{"compound": "Mo(110)/amorphous SiO₂/Mo(110) with an excess of 1.8 O atoms nm⁻²", "system": "O atom (bonded to 2 Si at 1.62 Å and 1 La at 2.91 Å; bonded to the added La; 3.8 Å into the amorphous SiO2 from the electrode's outer plane) at La on Mo's site (1.6 Å into the amorphous SiO2 from the electrode's outer plane) in a stack", "method": "LAK ΔSCF on r2SCAN geometries", "remark": "atoms' shifts narrowly missed their lab check; one small model of the interface; the stack has a lower, rebuilt form; includes a wider rearrangement of the stack; atoms move off their sites", "O 1s binding energy shift with respect to the same atom without the defect [eV]": 0.67}
{"compound": "amorphous Al₂O₃ on an amorphous SiO₂ substrate", "system": "O atom (bonded to 3 Al at 1.74 to 1.91 Å; 3.6 Å from the defect's centre; 1.5 Å into the amorphous Al2O3 from the interface) at an O vacancy with added 2 F (charge 0; 0.2 Å into the amorphous Al2O3 from the interface) in a stack", "method": "HSE06 ΔSCF", "remark": "atoms' shifts narrowly missed their lab check; one small model of the interface", "O 1s binding energy shift relative to the average inside the defect-free amorphous Al₂O₃ [eV]": -0.48}
{"compound": "amorphous InGaZnO₄ quenched at 3 K/ps", "system": "O atom (of a hydroxyl; neighbours Ga at 1.90 Å (which has 4 O), Zn at 2.03 Å (4 O), Zn at 2.15 Å (5 O); H at 1.022 Å; 1.02 Å from the defect) at interstitial H (charge -1; as a hydroxyl; nearest metals Ga at 2.3 Å, Zn at 2.4 Å, Zn at 2.5 Å, Zn at 2.6 Å and In at 2.6 Å)", "method": "r2SCAN ΔSCF", "remark": "a learned potential made the glass; it may ionize in a larger cell; metals trap two of the electrons, and in HSE06 such forms are almost never as stable as charge +1; without the cell's charged background, about 0.2 eV higher per unit of positive charge", "O 1s core-level binding energy shift relative to the O average in the defect-free film [eV]": 0.87}
{"compound": "non-crystalline In-Ga oxide of metal composition In:Ga = 1:2", "system": "O atom (neighbours Ga at 1.86 Å (which has 4 O), Ga at 1.88 Å (4 O), In at 2.10 Å (6 O); 2.23 Å from the defect) at an O vacancy (charge 0; the missing O was bonded to 3 In and 1 Ga; nearest metals In at 1.7 Å, Ga at 2.1 Å, In at 2.3 Å, In at 2.4 Å and Ga at 3.0 Å)", "method": "r2SCAN ΔSCF", "remark": "not checked against measurements; a learned potential made the glass", "O 1s core-level binding energy shift relative to the O average in the defect-free film [eV]": 0.61}
{"compound": "amorphous Ga₂O₃", "system": "O atom (of a hydroxyl; neighbours Ga at 1.85 Å (which has 5 O), Ga at 2.01 Å (6 O); H at 1.003 Å; 1.0 Å from the defect) at interstitial H (charge -1; as a hydroxyl; nearest metals Ga at 2.4 Å, Ga at 2.5 Å, Ga at 2.7 Å, Ga at 3.3 Å and Ga at 3.3 Å)", "method": "HSE06 ΔSCF on r2SCAN geometries", "remark": "a learned potential made the glass; metals trap two of the electrons; includes a lasting rearrangement of the glass; without the cell's charged background, about 0.2 eV higher per unit of positive charge", "O 1s core-level binding energy shift relative to the O average in the defect-free film [eV]": 0.38}
{"compound": "non-crystalline In-Zn oxide of metal composition In:Zn = 2:1", "system": "O atom (neighbours Zn at 2.04 Å (which has 4 O), In at 2.12 Å (5 O), In at 2.31 Å (5 O); 2.66 Å from the defect) at interstitial H (charge -1; as H on metal; nearest metals In at 1.9 Å, In at 2.0 Å, In at 2.2 Å, In at 3.0 Å and Zn at 3.3 Å)", "method": "r2SCAN ΔSCF", "remark": "not checked against measurements; a learned potential made the glass; usually not the lowest form at this charge; includes a lasting rearrangement of the glass; without the cell's charged background, about 0.2 eV higher per unit of positive charge", "O 1s core-level binding energy shift relative to the O average in the defect-free film [eV]": -0.77}
{"compound": "SiO₂-covered 4H-SiC(112̄0)", "system": "O atom (bonded to 3 Si at 1.71 to 1.87 Å; 2.3 Å from the defect's centre; 0.5 Å into the 4H-SiC from the interface) at a Si vacancy (charge +1; spin moment 1 μB; 2.2 Å into the 4H-SiC from the interface) in a stack", "method": "r2SCAN ΔSCF on HSE06 geometries", "remark": "atoms' shifts narrowly missed their lab check; one small model of the interface; the mean of any spin-split line; includes a wider rearrangement of the stack; atoms move off their sites; includes this model's interface dipole", "O 1s binding energy shift relative to the average inside the defect-free amorphous SiO₂ [eV]": 1.37}
{"compound": "a-Al₂O₃/(2̄01) β-Ga₂O₃ heterostructure", "system": "O atom (bonded to 3 Ga at 1.86 to 2.05 Å; 2.1 Å from the defect's centre; 1.6 Å into the β-Ga2O3 from the interface) at an O vacancy (charge +2; 3.1 Å into the β-Ga2O3 from the interface) in a stack", "method": "PBEsol ΔSCF on HSE06 geometries", "remark": "atoms' shifts narrowly missed their lab check; one small model of the interface; the glass has partly ordered", "O 1s binding energy shift with respect to the same atom without the defect [eV]": 0.85, "O 1s core-level shift in the initial-state approximation, with respect to the same atom in the absence of the defect [eV]": 0.87, "final-state contribution to the O 1s core-level shift relative to the same atom without the defect [eV]": -0.02}
{"compound": "non-crystalline Ga-Zn oxide of metal composition Ga:Zn = 1:5", "system": "O atom (neighbours Zn at 1.80 Å (which has 3 O), Ga at 1.91 Å (4 O), Zn at 2.08 Å (4 O); 2.21 Å from the defect) at an O vacancy (charge +2; the missing O was bonded to 1 Ga and 3 Zn; nearest metals Ga at 2.0 Å, Zn at 2.1 Å, Zn at 2.6 Å, Zn at 2.7 Å and Ga at 3.2 Å)", "method": "r2SCAN ΔSCF", "remark": "not checked against measurements; a learned potential made the glass; without the cell's charged background, about 0.2 eV higher per unit of positive charge", "O 1s core-level binding energy shift relative to the O average in the defect-free film [eV]": 0.87}
{"compound": "bare monoclinic HfO2(001)", "system": "O atom (in CHO2; bonded to C, and to Hf of the surface; one of 2 alike) of reacted HCOOH (split into CHO2 (on Hf) and H (on O)), coverage 0.95 per nm²", "method": "PBEsol ΔSCF on r2SCAN+rVV10 geometries", "remark": "not checked against measurements; the surface is metastable, as it has a lower form; other products may be lower", "O 1s core-level shift (CLS) from the line of O bound to C in gas-phase HCOOH [eV]": -0.62}
{"compound": "HfO₂ (amorphous) on WSe₂ (monolayer)", "system": "O atom (bonded to 3 Hf at 1.96 to 2.24 Å; 1.9 Å from the defect's centre; 3.8 Å into the amorphous HfO2 from the interface) at an O vacancy (charge +2; 4.2 Å into the amorphous HfO2 from the interface) in a stack", "method": "PBEsol ΔSCF on HSE06+D3(BJ) geometries", "remark": "atoms' shifts narrowly missed their lab check; one small model of the interface; atoms move off their sites", "O 1s binding energy shift relative to the average inside the defect-free amorphous HfO₂ [eV]": 0.40, "initial-state O 1s CLS vs. the mean line of the defect-free a-HfO₂ interior [eV]": 0.41, "final-state contribution to the O 1s core-level shift relative to the mean line inside defect-free amorphous HfO₂ [eV]": -0.01}
{"compound": "amorphous HfO₂ on an amorphous SiO₂ substrate", "system": "O atom (bonded to 1 H at 0.98 Å, 1 Si at 1.66 Å and 1 Hf at 2.35 Å; bonded to the added H; 0.7 Å into the amorphous SiO2 from the interface) at interstitial H (charge +1; 0.9 Å into the amorphous SiO2 from the interface) in a stack", "method": "PBEsol ΔSCF on HSE06 geometries", "remark": "atoms' shifts narrowly missed their lab check; one small model of the interface", "O 1s binding energy shift with respect to the same atom without the defect [eV]": 2.78, "O 1s core-level shift in the initial-state approximation, with respect to the same atom in the absence of the defect [eV]": 2.15, "final-state contribution to the O 1s core-level shift relative to the same atom without the defect [eV]": 0.63}
{"compound": "orthorhombic-phase (100) Hf₀.₅Zr₀.₅O₂ on top of a-SiO₂", "system": "O atom (bonded to 1 Si at 1.62 Å and 1 Hf at 2.11 Å with an angle of 100°; 4.8 Å from the defect's centre; 0.8 Å into the amorphous SiO2 from the interface) at an O vacancy with 2 La in place of Hf and Zr beside it (charge -2; 0.8 Å into the orthorhombic Hf0.5Zr0.5O2 from the interface) in a stack", "method": "HSE06 ΔSCF", "remark": "atoms' shifts narrowly missed their lab check; one small model of the interface; the alloy is an ordered stand-in; includes this model's interface dipole", "ΔE_B(O 1s) relative to the mean defect-free o-Hf₀.₅Zr₀.₅O₂ line [eV]": -0.35}
{"compound": "alpha-Al₂O₃", "system": "C replacing Al next to La replacing Al, charge +1, atom: O with 1 C at 1.29 Å, 1 Al at 2.02 Å and 1 La at 2.58 Å, 1.3 Å from the defect", "method": "r2SCAN ΔSCF", "remark": "such values missed their lab check", "O 1s core-level shift relative to the perfect crystal [eV]": 2.83, "initial-state contribution to the O 1s core-level shift relative to the perfect crystal [eV]": 2.91, "core-hole screening component of the oxygen 1s XPS chemical shift vs. the defect-free crystal [eV]": -0.08}
{"compound": "HfO₂/SiO₂ on Si₀.₇₅Ge₀.₂₅(001) pseudomorphically strained to Si", "system": "O atom (bonded to 2 Si at 1.62 to 1.64 Å with an angle of 132°; 4.2 Å from the defect's centre; 0.9 Å into the amorphous SiO2 from the Si0.75Ge0.25/SiO2 interface at the channel's upper face) at a Si vacancy with added 2 H (charge 0; 2.5 Å into the Si0.75Ge0.25 from the Si0.75Ge0.25/SiO2 interface at the channel's upper face) in a stack", "method": "r2SCAN ΔSCF on HSE06 geometries", "remark": "atoms' shifts narrowly missed their lab check; one small model of the interface; the alloy is an ordered stand-in", "O 1s CLS vs. the average BE in the interior of the defect-free a-SiO₂ layer atop the channel [eV]": -0.64}
{"compound": "bare monoclinic-phase ZrO₂ (1̄11) substrate", "system": "O atom (bonded to O, and to O of the surface) of intact adsorbed O3, 0.75 nm⁻² coverage", "method": "PBEsol ΔSCF on r2SCAN+rVV10 geometries", "remark": "not checked against measurements; less sure, as electrons probably drifted into a level that the hole pulls down", "O 1s binding energy shift relative to O bonded to O in gas-phase O₃ [eV]": -1.85}
{"compound": "amorphous In-Ga-Zn-O (In:Ga:Zn = 1:3:6)", "system": "O atom (of a hydroxyl; neighbours Zn at 1.99 Å (which has 4 O), Zn at 2.01 Å (4 O), Zn at 2.04 Å (4 O); H at 0.971 Å; 0.97 Å from the defect) at interstitial H (charge +1; as a hydroxyl; nearest metals Zn at 2.5 Å, Zn at 2.5 Å, Zn at 2.6 Å, Ga at 3.1 Å and In at 3.6 Å)", "method": "r2SCAN ΔSCF", "remark": "a learned potential made the glass; includes a lasting rearrangement of the glass; without the cell's charged background, about 0.2 eV higher per unit of positive charge", "O 1s core-level binding energy shift relative to the O average in the defect-free film [eV]": 2.06}
{"compound": "non-crystalline In-Zn oxide of metal composition In:Zn = 1:3", "system": "O atom (of those within 4 Å) whose 1s level changes most at interstitial H (charge -1)", "method": "LAK ΔSCF on r2SCAN geometries", "remark": "not checked against measurements; a learned potential made the glass; without the cell's charged background, about 0.2 eV higher per unit of positive charge; some sites may ionize in a larger cell; some sites aren't minima in HSE06; some sites include a lasting rearrangement of the glass; most sites probably have a lower form", "mean O 1s core-level binding-energy shift over 28 sites (relative to the O mean in the defect-free film) [eV]": -0.40, "O 1s core-level binding energy shift relative to the O average in the defect-free film (minimum over 28 sites) [eV]": -0.92, "XPS binding-energy shift of O 1s from the oxygen average in the defect-free film (highest value among 28 sites) [eV]": 0.59, "mean O 1s binding-energy shift of the 7 sites coordinated by 2 In and 2 Zn, referenced to the mean for O in the defect-free film [eV]": -0.42, "mean O 1s binding-energy shift of the 13 sites coordinated by 1 In and 3 Zn, referenced to the mean for O in the defect-free film [eV]": -0.31, "O 1s core-level shift (CLS) averaged over the 5 sites with 4 Zn as bonded neighbours and referenced to the mean O binding energy in the defect-free film [eV]": -0.44}
{"compound": "non-crystalline Ga-Zn oxide of metal composition Ga:Zn = 1:2", "system": "O atom (neighbours Ga at 1.85 Å (which has 4 O), Zn at 1.94 Å (4 O), Zn at 1.94 Å (4 O), Zn at 2.32 Å (3 O); 2.58 Å from the defect) at an O vacancy holding one H (charge -1; as H on metal; the missing O was bonded to 1 Ga and 2 Zn; nearest metals Zn at 1.5 Å, Ga at 1.6 Å, Zn at 1.9 Å, Ga at 3.2 Å and Zn at 3.2 Å)", "method": "HSE06 ΔSCF on r2SCAN geometries", "remark": "not checked against measurements; a learned potential made the glass; metals trap two of the electrons, and in HSE06 such forms are almost never as stable as charge +1; without the cell's charged background, about 0.2 eV higher per unit of positive charge", "O 1s core-level binding energy shift relative to the O average in the defect-free film [eV]": -0.10}
{"compound": "amorphous Al2O3 on amorphous InGaZnO4", "system": "O atom (bonded to 3 Al at 1.72 to 1.93 Å; 2.9 Å from the defect's centre; 2.9 Å into the amorphous Al2O3 from the interface) at an O vacancy with 2 N in place of 2 O beside it (charge +3; spin moment 1 μB; 0.5 Å into the amorphous Al2O3 from the interface) in a stack", "method": "HSE06 ΔSCF", "remark": "atoms' shifts narrowly missed their lab check; one small model of the interface; the mean of any spin-split line; includes a wider rearrangement of the stack; an unsure alignment; atoms move off their sites", "O 1s binding energy shift with respect to the same atom without the defect [eV]": 0.41}
{"compound": "amorphous In-Ga-Zn-O (In:Ga:Zn = 1:3:2)", "system": "O atom (of a hydroxyl; neighbours Ga at 1.87 Å (which has 4 O), In at 2.20 Å (5 O); H at 0.975 Å; 0.97 Å from the defect) at interstitial H (charge +1; as a hydroxyl; nearest metals Ga at 2.4 Å, In at 2.6 Å, Ga at 2.7 Å, Zn at 2.9 Å and Ga at 3.2 Å)", "method": "r2SCAN ΔSCF", "remark": "a learned potential made the glass; without the cell's charged background, about 0.2 eV higher per unit of positive charge", "O 1s core-level binding energy shift relative to the O average in the defect-free film [eV]": 1.63}
{"compound": "amorphous In-Ga-Zn-O (In:Ga:Zn = 2:3:1)", "system": "O atom (neighbours Ga at 1.93 Å (which has 4 O), In at 2.22 Å (6 O), Zn at 2.22 Å (4 O), In at 2.34 Å (6 O); 3.91 Å from the defect) at an O vacancy (charge +2; the missing O was bonded to 1 In and 2 Ga; nearest metals In at 1.9 Å, Ga at 2.5 Å, Ga at 2.6 Å, Ga at 3.0 Å and Ga at 3.3 Å)", "method": "HSE06 ΔSCF on r2SCAN geometries", "remark": "not checked against measurements; a learned potential made the glass; without the cell's charged background, about 0.2 eV higher per unit of positive charge", "O 1s core-level binding energy shift relative to the O average in the defect-free film [eV]": 0.17}
{"compound": "amorphous HfO₂ on an amorphous InGaZn₄O₇ substrate", "system": "O atom (bonded to 3 Zn at 1.98 to 2.08 Å and 1 In at 2.15 Å; 2.9 Å from the defect's centre; 5.7 Å into the amorphous InGaZn4O7 from the interface) at an O vacancy (charge 0; 5.5 Å into the amorphous InGaZn4O7 from the interface) in a stack", "method": "r2SCAN ΔSCF on HSE06 geometries", "remark": "atoms' shifts narrowly missed their lab check; one small model of the interface", "O 1s binding energy shift with respect to the same atom without the defect [eV]": -0.04}
{"compound": "amorphous In-Ga-Zn oxide (In:Ga:Zn = 2:1:3)", "system": "O atom (of a hydroxyl; neighbours In at 2.15 Å (which has 6 O), In at 2.17 Å (5 O), In at 2.40 Å (6 O); H at 0.994 Å; 0.99 Å from the defect) at interstitial H (charge +1; as a hydroxyl; nearest metals In at 2.6 Å, Ga at 2.6 Å, In at 2.7 Å, In at 3.1 Å and In at 3.2 Å)", "method": "LAK ΔSCF on r2SCAN geometries", "remark": "a learned potential made the glass; includes a lasting rearrangement of the glass; without the cell's charged background, about 0.2 eV higher per unit of positive charge", "O 1s core-level binding energy shift relative to the O average in the defect-free film [eV]": 1.38}
{"compound": "non-crystalline In-Zn oxide of metal composition In:Zn = 5:1", "system": "O atom (neighbours In at 2.10 Å (which has 5 O), Zn at 2.10 Å (4 O), In at 2.11 Å (6 O), In at 2.40 Å (6 O); 3.01 Å from the defect) at an O vacancy holding one H (charge +1; as H on metal; the missing O was bonded to 4 In; nearest metals In at 2.0 Å, In at 2.4 Å, In at 2.5 Å, In at 2.7 Å and Zn at 3.1 Å)", "method": "LAK ΔSCF on r2SCAN geometries", "remark": "not checked against measurements; a learned potential made the glass; without the cell's charged background, about 0.2 eV higher per unit of positive charge", "O 1s core-level binding energy shift relative to the O average in the defect-free film [eV]": 0.21}
{"compound": "adsorbate-free Cu(111)", "system": "O atom (bonded to C and Ge, and to Cu of the surface; O-C 1.43 Å, O-Ge 1.87 Å, O-surface Cu 2.04 Å) of intact adsorbed Ge(OMe)4, 1.14 nm⁻² coverage", "method": "r2SCAN ΔSCF on r2SCAN+rVV10 geometries", "remark": "not checked against measurements; at best metastable, as a reacted form is lower", "core-level O 1s binding-energy shift (relative to O bonded to C and Ge in gaseous Ge(OMe)4, after adding the adsorbate-free surface's work function) [eV]": -1.87, "initial-state part of the O 1s shift (relative to O bonded to C and Ge in gaseous Ge(OMe)4, after adding the adsorbate-free surface's work function) [eV]": 0.79, "final-state (screening) part of the O 1s shift (relative to O bonded to C and Ge in gaseous Ge(OMe)4, after adding the adsorbate-free surface's work function) [eV]": -2.66}
{"compound": "amorphous HfO₂ on an amorphous InGa₃Zn₂O₈ substrate", "system": "O atom (bonded to 1 H at 1.00 Å and 3 Hf at 2.17 to 2.31 Å; bonded to the added H; 3.3 Å into the amorphous HfO2 from the interface) at an O vacancy with added 2 H (charge +4; 1.0 Å into the amorphous HfO2 from the interface) in a stack", "method": "PBEsol ΔSCF on HSE06 geometries", "remark": "atoms' shifts narrowly missed their lab check; one small model of the interface; includes a wider rearrangement of the stack; the passivant doesn't stay bonded at the defect", "O 1s binding energy shift with respect to the same atom without the defect [eV]": 1.71, "O 1s core-level shift in the initial-state approximation, with respect to the same atom in the absence of the defect [eV]": 1.17, "final-state contribution to the O 1s core-level shift relative to the same atom without the defect [eV]": 0.54}
{"compound": "(0001)-oriented wurtzite-phase ZnO, surface-hydroxylated to 5.6 bridging OH groups/nm²", "system": "O atom (in HOZn; bonded to H and Zn, and to Zn of the surface) of the adsorbed product of the step O-ZnMe* + H2O → O-Zn(OH)* + CH4 (earlier: ZnMe2 binds at O-H and loses Me as CH4), 0.92 nm⁻² coverage", "method": "PBEsol ΔSCF on r2SCAN+rVV10 geometries", "remark": "not checked against measurements; the slab has an unscreened polarization field; the product may have lower forms", "ΔE_B(O 1s) relative to O bound to 2 H in H₂O(g) [eV]": -5.18}
{"compound": "Al₂O₃ on the Ga-terminated GaAs(001) surface", "system": "O atom (bonded to 1 Al at 1.81 Å and 2 Ga at 1.91 Å; 1.9 Å from the defect's centre; 0.3 Å into the amorphous Al2O3 from the interface) at a Ga dangling bond (backed by two As and one O) (charge 0; spin moment 1 μB; 0.5 Å into the GaAs from the interface) in a stack", "method": "r2SCAN ΔSCF on HSE06 geometries", "remark": "atoms' shifts narrowly missed their lab check; one small model of the interface; the mean of any spin-split line", "O 1s binding energy shift with respect to the same atom without the defect [eV]": -0.19}
{"compound": "monoclinic HfO2(010) between TiN(001) electrodes", "system": "O atom (bonded to 1 Si at 1.68 Å, 2 Hf at 2.18 to 2.26 Å and 1 Ti at 2.34 Å; bonded to the added Si; 2.3 Å into the monoclinic HfO2(010) from the electrode's outer plane) at Si on Hf's site (3.1 Å into the monoclinic HfO2(010) from the electrode's outer plane) in a stack", "method": "LAK ΔSCF on r2SCAN geometries", "remark": "atoms' shifts narrowly missed their lab check; one small model of the interface; the stack has a lower, rebuilt form; includes a wider rearrangement of the stack; the shift's zero is unsure by a few tenths of an eV", "oxygen 1s core-electron binding energy relative to its average between 3 and 5.5 Å from the metal in defect-free monoclinic HfO₂(010) [eV]": 1.53}
{"compound": "non-crystalline Ga-Zn oxide of metal composition Ga:Zn = 2:1", "system": "O atom (neighbours Ga at 1.82 Å (which has 4 O), Ga at 1.83 Å (4 O), Zn at 2.02 Å (4 O); 2.28 Å from the defect) at an O vacancy (charge +2; the missing O was bonded to 3 Ga; nearest metals Ga at 2.3 Å, Ga at 2.4 Å, Ga at 2.7 Å, Zn at 2.9 Å and Ga at 3.1 Å)", "method": "LAK ΔSCF on r2SCAN geometries", "remark": "not checked against measurements; a learned potential made the glass; includes a lasting rearrangement of the glass; without the cell's charged background, about 0.2 eV higher per unit of positive charge", "O 1s core-level binding energy shift relative to the O average in the defect-free film [eV]": 0.55}
{"compound": "amorphous Al₂O₃ on an amorphous In₃GaZn₂O₈ substrate", "system": "O atom (bonded to 2 Al at 1.84 to 2.01 Å and 2 In at 2.06 to 2.29 Å; 4.4 Å from the defect's centre; 0.6 Å into the amorphous In3GaZn2O8 from the interface) at an O vacancy (charge +2; 1.2 Å into the amorphous Al2O3 from the interface) in a stack", "method": "r2SCAN ΔSCF on HSE06 geometries", "remark": "atoms' shifts narrowly missed their lab check; one small model of the interface; includes a wider rearrangement of the stack", "O 1s binding energy shift relative to the average inside the defect-free amorphous In₃GaZn₂O₈ [eV]": 0.89}